First-principles data

crystal  symmetry  system  method  remark  total spin moment per cell [Bohr magnetons]  largest atomic spin magnetic moment [Bohr magnetons]
VWMoMn  F-43m  Ti substituting for vanadium, 1 in 8  DFT (PBEsol)  doubtful  0.333  0.076